PET-MAD-S 1.6+D3(BJ) (machine-learned potential) gives orthorhombic CsRbLi4AsP (space group Pmm2) a polycrystalline shear wave velocity of 2.232 km s⁻¹ and a Debye temperature from elastic wave velocities of 253.7 K.
SevenNet-0 (machine-learned potential) predicts that orthorhombic TaNb3V4Al4 (space group Pmm2) (remark: doubtful: it relaxed to a cell whose proportions differ from the given one's by over 8%) has a polycrystalline shear wave velocity of 2.751 km s⁻¹ and a Debye temperature from elastic wave velocities of 366.3 K.
PET-OMat-S+D3(BJ) (machine-learned potential) gives monoclinic Mg5ZnS2Te4 (space group Cm) a polycrystalline shear wave velocity of 1.997 km s⁻¹ and a Debye temperature from elastic wave velocities of 219.5 K.
HSE06 predicts that tetragonal InAl4P5 (space group I-4m2) has a polycrystalline shear wave velocity of 4.019 km s⁻¹ and a Debye temperature from elastic wave velocities of 479.1 K.
MACE-MPA-0 (machine-learned potential) gives monoclinic Li2CuVS3Se (space group Cm) a polycrystalline shear wave velocity of 1.948 km s⁻¹ and a Debye temperature from elastic wave velocities of 219.1 K.
PET-OMat-S (machine-learned potential) predicts that Sn3As2Se3S3 (space group P1) has a polycrystalline shear wave velocity of 1.634 km s⁻¹ and a Debye temperature from elastic wave velocities of 180.5 K.
MACE-MPA-0 (machine-learned potential) gives triclinic Zr3Cu2AuGa3Sn3 (space group P-1) a polycrystalline shear wave velocity of 2.241 km s⁻¹ and a Debye temperature from elastic wave velocities of 281.6 K.
PBEsol predicts that rhombohedral Tl3PS3 (space group R3m) (remark: doubtful: two programs disagree under PBEsol) has a polycrystalline shear wave velocity of 0.655 km s⁻¹ and a Debye temperature from elastic wave velocities of 76.02 K.
PBEsol predicts that tetragonal InGaB2N4 (space group I-42m) has a polycrystalline shear wave velocity of 4.832 km s⁻¹ and a Debye temperature from elastic wave velocities of 764.8 K.
SevenNet-l3i5 (machine-learned potential) gives monoclinic In2GaAlSb3P (space group Cm) a polycrystalline shear wave velocity of 1.983 km s⁻¹ and a Debye temperature from elastic wave velocities of 210.9 K.
PBEsol predicts that monoclinic Ag2In2TeSe3 (space group C2) has a polycrystalline shear wave velocity of 1.561 km s⁻¹ and a Debye temperature from elastic wave velocities of 171.3 K.
PET-OMAD-S (machine-learned potential) predicts that triclinic ZrTi3S8 (space group P1) has a polycrystalline shear wave velocity of 3.080 km s⁻¹ and a Debye temperature from elastic wave velocities of 391.8 K.
PBEsol gives rhombohedral Sr3Mn2O8 (space group R-3m) a polycrystalline shear wave velocity of 2.829 km s⁻¹ and a Debye temperature from elastic wave velocities of 396.5 K.
PBEsol gives monoclinic VNO (space group P2_1/c) a polycrystalline shear wave velocity of 4.819 km s⁻¹ and a Debye temperature from elastic wave velocities of 776.2 K.
PBEsol predicts that hexagonal Hf2Zr3VN6 (space group P-62m) has a polycrystalline shear wave velocity of 4.005 km s⁻¹ and a Debye temperature from elastic wave velocities of 593.4 K.
HSE06 gives HfAuPtZn (space group F-43m) a polycrystalline shear wave velocity of 1.048 km s⁻¹ and a Debye temperature from elastic wave velocities of 138.2 K.
PET-OMAD-S (machine-learned potential) gives orthorhombic Cs2Au2ZnHgTe4 (space group C222) a polycrystalline shear wave velocity of 0.801 km s⁻¹ and a Debye temperature from elastic wave velocities of 82.32 K.
PET-OMAD-S (machine-learned potential) gives monoclinic Hg2Zn2Se3S (space group C2) a polycrystalline shear wave velocity of 1.755 km s⁻¹ and a Debye temperature from elastic wave velocities of 202.2 K.
PBEsol predicts that monoclinic BaNbSbO6 (space group Cm) has a polycrystalline shear wave velocity of 2.681 km s⁻¹ and a Debye temperature from elastic wave velocities of 355.6 K.
HSE06 predicts that monoclinic CuAgGa2Br8 (space group C2) has a polycrystalline shear wave velocity of 0.953 km s⁻¹ and a Debye temperature from elastic wave velocities of 96.45 K.
PBEsol predicts that monoclinic ScNbO4 (space group C2/m) has a polycrystalline shear wave velocity of 3.542 km s⁻¹ and a Debye temperature from elastic wave velocities of 497.3 K.
SevenNet-l3i5 (machine-learned potential) predicts that monoclinic Ba5Sr3Au4 (space group Cm) has a polycrystalline shear wave velocity of 0.940 km s⁻¹ and a Debye temperature from elastic wave velocities of 84.42 K.
PBEsol predicts that triclinic Au2CdGeSe2S2 (space group P1) has a polycrystalline shear wave velocity of 1.328 km s⁻¹ and a Debye temperature from elastic wave velocities of 153.7 K.
EAM (force field) predicts that monoclinic CoPd3Ni8 (space group C2/m) has a polycrystalline shear wave velocity of 2.462 km s⁻¹ and a Debye temperature from elastic wave velocities of 358.8 K.